Computed values

When a regular Ga-O bond near the interface of SiO2 on the polar faces of GaN (0.0 Å into the GaN from interface 1, the Ga face, (0001), of GaN against SiO2, total charge 0, reaction: Ga-O + H2O → Ga-OH + H-O) is calculated with RPBE (remark: one path at one site in one model; the end is hardly a minimum; not checked against measurements), the energy of the reaction-path end point relative to the neutral site and H₂O at infinite separation is -0.62 eV.